Task: estimate the RPBE result for intermetallic Ba4Bi3 (100) (#220).
Answer: ΔE_ads of undissociated H2O at the RPBE level -0.59 eV